Mg3ZnO4 in Cmmm, uniaxially strained by -2.4% along [010] / HSE06@PBE / computed band gap 5.03 eV